aqueous Ge-Si scission with F⁻ as the etching species (Ge(OH)F2-SiH3 cluster for SiGe), 3 extra explicit H2O, [etchant] = 1 M, associative pathway by DLPNO-CCSD(T)/CBS//B3LYP-D4 plus ωB97M-V/SMD solvation (remark: this method missed its lab check) -> G(reactant complex) − G(separated reactants) at 25 °C 24.7 kJ mol⁻¹, ΔG(separated reactants → intermediate adduct) at 25 °C 7.8 kJ mol⁻¹, Gibbs energy of the second transition state relative to the separated reactants (Ge-O forms, Ge-Si breaks and H transfer, 25 °C) 176.5 kJ/mol, Gibbs free energy of the product complex relative to the separated reactants at 25 °C -16.7 kJ mol⁻¹
the aqueous cleavage of the Si-Si bond of Si(OH)3-SiH2CH3 (a cluster model of carbon-doped silicon) by HF, 3 further explicit waters, etchant at 1 mol/L, associative path by r2SCAN-D4/SMD//B3LYP-D4 (remark: this method missed its lab check) -> G(reactant complex) − G(separated reactants) at 25 °C 12.6 kJ mol⁻¹, G(TS1) − G(separated reactants) for Si–F formation at 25 °C 53.4 kJ mol⁻¹, ΔG(separated reactants → intermediate adduct) at 25 °C 44.2 kJ mol⁻¹, free energy of the second transition state (Si–Si bond breaking, 3 hydrogen transfers) with respect to the isolated reactants at 25 °C 97.0 kJ mol⁻¹, Gibbs free energy of the product complex relative to the separated reactants at 25 °C -113.6 kJ mol⁻¹
wet-etch cleavage of the Ge–O bond of Ge(GeH3)2(OH)–OGeH3 (Ge native-oxide cluster model) by OH⁻(aq), 3 extra explicit H2O, [etchant] = 1 M, associative pathway by ωB97M-V/SMD//B3LYP-D4 (remark: this method missed its lab check) -> G(reactant complex) − G(separated reactants) at 25 °C 14.5 kJ mol⁻¹, free energy of TS1 (Ge–O formation with H transfer) relative to the isolated reactants at 25 °C 39.6 kJ mol⁻¹, ΔG(separated reactants → intermediate adduct) at 25 °C 23.2 kJ mol⁻¹, ΔG of TS2 vs. separated reactants (Ge–O cleavage, 25 °C) 32.1 kJ mol⁻¹, Gibbs free energy of the product complex relative to the separated reactants at 25 °C 16.3 kJ mol⁻¹
aqueous reaction Si(OH)3-NH2 + HF2⁻ (Si–N scission, SiN_x cluster model), 4 extra explicit H2O, [etchant] = 1 M, associative pathway by LC-ωPBE-D3(BJ)/SMD//B3LYP-D4 (remark: this method missed its lab check) -> G(reactant complex) − G(separated reactants) at 25 °C 0.9 kJ mol⁻¹, G(TS1) − G(separated reactants) for Si–F formation at 25 °C 26.3 kJ mol⁻¹, ΔG(separated reactants → intermediate adduct) at 25 °C -29.4 kJ mol⁻¹, ΔG of TS2 vs. separated reactants (Si–N cleavage, 25 °C) -8.7 kJ mol⁻¹, Gibbs free energy of the product complex relative to the separated reactants at 25 °C -29.2 kJ mol⁻¹
aqueous oxidation of the Si-H bond of SiH2(GeH3)-H (a SiGe cluster model) by H2O2 with HF, stepwise oxidation mechanism, with 3 additional explicit waters, etchant as a preformed complex at 1 M by r2SCAN-D4/SMD//B3LYP-D4 (remark: this method missed its lab check) -> G(reactant complex) − G(separated reactants) at 25 °C 26.9 kJ mol⁻¹, ΔG(separated reactants → TS1) for Si-O formation with 4 H transfers at 25 °C 100.1 kJ mol⁻¹, ΔG(separated reactants → intermediate adduct) at 25 °C 91.4 kJ mol⁻¹, G_rel of TS2 (H–O formation, Si–H and O–O scission, 25 °C, zero at isolated reactants) 96.5 kJ mol⁻¹, Gibbs free energy of the product complex relative to the separated reactants at 25 °C -396.0 kJ mol⁻¹
the aqueous cleavage of the Ge-H bond of Ge(GeH3)(SiH3)2-H (a cluster model of SiGe) by OH⁻, 3 further explicit waters, etchant at 1 mol/L, direct path with no adduct by ωB97M-V/SMD//B3LYP-D4 (remark: this method missed its lab check) -> G(reactant complex) − G(separated reactants) at 25 °C 32.3 kJ mol⁻¹, ΔG_TS relative to the free reactants at 25 °C (Ge–O formed, Ge–H broken, H transferred) 133.9 kJ mol⁻¹, Gibbs free energy of the product complex relative to the separated reactants at 25 °C 28.1 kJ mol⁻¹
breaking of the Si-O bond in a cluster model of SiO2, Si(OH)2F-OSi(OH)3, on reaction with HF2⁻ in the aqueous phase, 3 extra explicit H2O, [etchant] = 1 M, associative pathway by ωB97M-V/C-PCM//B3LYP-D4 (remark: this method missed its lab check) -> G(reactant complex) − G(separated reactants) at 25 °C -10.6 kJ mol⁻¹
the aqueous cleavage of the Si-H bond of SiH2(CH3)-H (a cluster model of hydrogen-rich SiC or SiCO) by HF, 3 further explicit waters, etchant at 1 mol/L, direct path with no adduct by ωB97M-V/SMD//B3LYP-D4 (remark: this method missed its lab check) -> G(reactant complex) − G(separated reactants) at 25 °C 25.5 kJ mol⁻¹, Gibbs energy of the activated complex minus that of the isolated reactants at 25 °C (Si–F formation and Si–H rupture with 4-fold hydrogen transfer) 97.6 kJ mol⁻¹, Gibbs free energy of the product complex relative to the separated reactants at 25 °C -57.6 kJ mol⁻¹
Sc–O bond cleavage in Sc(OH)F(H2O)-OSc(OH)2(H2O) (a cluster model of Sc2O3) by HF in aqueous solution, 3 extra explicit H2O, [etchant] = 1 M, incoming ligand coordinates to the metal first by ωB97M-V/SMD//B3LYP-D4 (remark: this method missed its lab check; includes the metal's uptake of water; the metal may hold too few waters; forms with a further bridge, which can be much lower, were left out) -> G(reactant complex) − G(separated reactants) at 25 °C -96.6 kJ mol⁻¹, G(TS1) − G(separated reactants) for Sc–F formation at 25 °C -78.3 kJ mol⁻¹, Gibbs free energy of the intermediate (bond intact, new non-water ligand on the metal) relative to the separated reactants at 25 °C -140.0 kJ mol⁻¹, ΔG of TS2 vs. separated reactants (Sc–O cleavage, 25 °C) -89.6 kJ mol⁻¹, Gibbs free energy of the product complex relative to the separated reactants at 25 °C -105.8 kJ mol⁻¹
the aqueous cleavage of the Si-N bond of Si(NH2)F2-NHSiH3 (a cluster model of silicon nitride) by two HF, 3 further explicit waters, etchant at 1 mol/L, its parts already together, associative path by DLPNO-CCSD(T)/CBS//B3LYP-D4 plus ωB97M-V/SMD solvation (remark: this method missed its lab check) -> G(reactant complex) − G(separated reactants) at 25 °C 35.6 kJ mol⁻¹, G(TS1) − G(separated reactants) for Si–F formation at 25 °C 38.8 kJ mol⁻¹, G_rel of the 1st intermediate (adduct, T = 25 °C, referenced to separated reactants) -41.0 kJ mol⁻¹, Gibbs free energy of TS2 (Si–F bond formation with H transfer) relative to the separated reactants at 25 °C -17.2 kJ mol⁻¹, G(INT2, adduct) − G(separated reactants) at 25 °C -38.9 kJ mol⁻¹, Gibbs energy of the third reaction intermediate (adduct) minus the summed Gibbs energies of the individual reactants at 25 °C -120.7 kJ mol⁻¹
H3PO4-mediated In–O bond scission in [In(OH)3–OSi(OH)3]⁻ (In silicate cluster model) in water, 3 extra explicit H2O, [etchant] = 1 M, incoming ligand coordinates to the metal first by r2SCAN-D4/SMD//B3LYP-D4 (remark: this method missed its lab check; includes the metal's uptake of water; the metal may hold too few waters; forms with a further bridge, which can be much lower, were left out) -> G(reactant complex) − G(separated reactants) at 25 °C -74.8 kJ mol⁻¹, Gibbs energy of the first transition state relative to the separated reactants (In-O forms and In-O breaks, 25 °C) -53.8 kJ/mol, Gibbs free energy of the product complex relative to the separated reactants at 25 °C -77.2 kJ mol⁻¹
aqueous oxidation of the Ge-Si bond of Ge(OH)2-Si on an edge of a ten-atom cage cut from silicon and capped with H, as on a (100) face, with Si elsewhere (a cluster model of SiGe) by HO2⁻, 1 M etchant, +3 explicit H2O, multi-step oxidation by PBE0-D3(BJ)/SMD//B3LYP-D4 (remark: this method missed its lab check) -> G(reactant complex) − G(separated reactants) at 25 °C -4.5 kJ mol⁻¹, G(TS1) − G(separated reactants) for Si–O formation at 25 °C 27.6 kJ mol⁻¹, intermediate Gibbs free energy w.r.t. reactants at infinite separation (unbroken bond, 25 °C) -3.4 kJ mol⁻¹, Gibbs energy of the second transition state relative to the separated reactants (Ge-O forms, Ge-Si breaks and O-O breaks, 25 °C) 20.4 kJ/mol, Gibbs free energy of the product complex relative to the separated reactants at 25 °C -407.3 kJ mol⁻¹
aqueous cleavage of the Sc-N bond of Sc(OH)2(H2O)-NHSc(OH)2(H2O) (a cluster model of ScN) by H2O2 (keeping its O-O bond), 3 extra explicit H2O, [etchant] = 1 M, incoming ligand coordinates to the metal first by r2SCAN-D4/SMD//B3LYP-D4 (remark: this method missed its lab check; includes the metal's uptake of water; the metal may hold too few waters; forms with a further bridge, which can be much lower, were left out) -> G(reactant complex) − G(separated reactants) at 25 °C -74.7 kJ mol⁻¹, free energy of TS1 (Sc–O formation with H transfer) relative to the isolated reactants at 25 °C -48.0 kJ mol⁻¹, Gibbs free energy of the intermediate (bond intact, new non-water ligand on the metal) relative to the separated reactants at 25 °C -100.5 kJ mol⁻¹, Gibbs free energy of TS2 (Sc–N bond cleavage with H transfer) relative to the separated reactants at 25 °C -52.5 kJ mol⁻¹, Gibbs free energy of the product complex relative to the separated reactants at 25 °C -155.1 kJ mol⁻¹
aqueous cleavage of the Si-O bond of Si(OH)2-O in the ring Si(OH)2O(SiH2O)4 (a cluster model of SiO2) by HF with HCl, 3 additional explicit water molecules, 1 M preassociated etchant, associative pathway by PBE0-D3(BJ)/SMD//B3LYP-D4 (remark: this method missed its lab check) -> G(reactant complex) − G(separated reactants) at 25 °C 12.4 kJ mol⁻¹, free energy of TS1 (Si–F formation with H transfer) relative to the isolated reactants at 25 °C 62.3 kJ mol⁻¹, G_rel of the 1st intermediate (adduct, T = 25 °C, referenced to separated reactants) 44.0 kJ mol⁻¹, G(INT2, adduct) − G(separated reactants) at 25 °C 41.1 kJ mol⁻¹, Gibbs free energy change from the isolated reactants to transition state 3 (silicon–oxygen bond scission) at 25 °C 45.8 kJ mol⁻¹, Gibbs free energy of the product complex relative to the separated reactants at 25 °C 2.2 kJ mol⁻¹
oxidation of the Si-Si bond in the SiF3-SiF3 cluster (a model for silicon) by H2O2 in aqueous medium, 1 M etchant, +3 explicit H2O, multi-step oxidation by LC-ωPBE-D3(BJ)/SMD//B3LYP-D4 (remark: this method missed its lab check) -> G(reactant complex) − G(separated reactants) at 25 °C 8.8 kJ mol⁻¹, G_rel of the 1st intermediate (adduct, T = 25 °C, referenced to separated reactants) 6.7 kJ mol⁻¹, G(INT2, adduct) − G(separated reactants) at 25 °C -19.2 kJ mol⁻¹, free energy of the H-transfer transition state TS3 relative to the isolated reactants at 25 °C -9.4 kJ mol⁻¹, Gibbs energy of the third reaction intermediate (adduct) minus the summed Gibbs energies of the individual reactants at 25 °C -15.4 kJ mol⁻¹, Gibbs free energy change from the separated reactants to the fourth intermediate (an adduct) at 25 °C -7.4 kJ mol⁻¹
the aqueous cleavage of the Si-Si bond of Si(SiH3)F2-SiH3 (a cluster model of silicon) by OH⁻, 6 further explicit waters, etchant at 1 mol/L, associative path by PBE0-D3(BJ)/SMD//B3LYP-D4 (remark: this method missed its lab check) -> G(reactant complex) − G(separated reactants) at 25 °C 27.7 kJ mol⁻¹, G_rel of the 1st intermediate (adduct, T = 25 °C, referenced to separated reactants) -46.5 kJ mol⁻¹, Gibbs free energy of the second intermediate (bond cleaved, new group on the central atom) relative to the separated reactants at 25 °C -9.5 kJ mol⁻¹, free energy at 25 °C of the third activated complex (2 hydrogen transfers) with the separated reactants taken as zero -15.2 kJ mol⁻¹, Gibbs free energy of the product complex relative to the separated reactants at 25 °C -140.0 kJ mol⁻¹